transition-state theory on optB88-vdW//r2SCAN+rVV10 gives the reaction O-H* + Zr(NMe2)4 → O-Zr(NMe2)3* + HNMe2 (Zr(NMe2)4 = tetrakis(dimethylamido)zirconium) at a full inhibitor layer of acetic acid (bound by AcOH + OH* → C2H3O2* + H2O; 3.4 per nm²), less one molecule per cell, on a-SiO2 slab with 4.1 surface OH per nm² (1.45 nm² supercell, gas pressure 10 Pa) (remark: not checked against measurements; from a constrained structure, not a true saddle; one patch of a glass that a learned potential made; the slab has a lower form; with estimated vibrations) a log10 of the net rate per site in s⁻¹, ignoring competing reactions (150 °C) of 4.2, a log10 of the net rate per site in s⁻¹, ignoring competing reactions (250 °C) of 4.1 and a log10 of the net rate per site in s⁻¹, ignoring competing reactions (350 °C) of 3.8.
transition-state theory on optB88-vdW//r2SCAN+rVV10 gives the reaction N-H* + HfCp(NMe2)3 → N-Hf(C5H5)(NMe2)2* + HNMe2 (HfCp(NMe2)3 = (cyclopentadienyl)tris(dimethylamido)hafnium) at a full inhibitor layer of 1,2,4-triazole (bound by triazole + NH2* → C2H2N3* + NH3; 3.4 per nm²), less one molecule per cell, on a-Si3N4 slab terminated by NH2 (4.3 nm⁻²) and NH (4.3 nm⁻²) (1.16 nm² supercell, gas pressure 10 Pa) (remark: not checked against measurements; a lower path may exist; an unconfirmed saddle; its edge-sharing tetrahedra may be unusually reactive; one patch of a glass that a learned potential made; the slab has a lower form; with estimated vibrations) a log10 of the net rate per site in s⁻¹, ignoring competing reactions (150 °C) of -9.2, a log10 of the net rate per site in s⁻¹, ignoring competing reactions (250 °C) of -8.0 and a log10 of the net rate per site in s⁻¹, ignoring competing reactions (350 °C) of -7.6.